Mo2CuNiAl8 [P4/mmm] by PW91 (remark: doubtful: it includes the strain energy of another functional's geometry) => mixing enthalpy with respect to I4/mmm MoCuAl4 and I4/mmm MoNiAl4 -15.27 meV/atom